formula; space group; functional; V/N [Å³ per atom]
zinc silicide (ZnSi3); P-6m2, no. 187; HSE06; 14.7
cesium palladium sulfide (Cs2PdS2); Immm, no. 71; HSE06; 29.4
gallium telluride (Ga2Te5); I4/m, no. 87; PET-MAD-S 1.6 (machine-learned potential); 32.4
ZnInGa intermetallic; P4/nmm, no. 129; r2SCAN-L; 19.9